DFT results

Cs3AuC4N4 [R3c] by r2SCAN0 => calculated band gap Eg 6.26 eV
CsRb2Au3Br6 (cesium rubidium gold bromide) [C2/m, monoclinic], on the lattice of CsK2Au3Br6 by HSE06 hybrid DFT => calculated band gap Eg 4.49 eV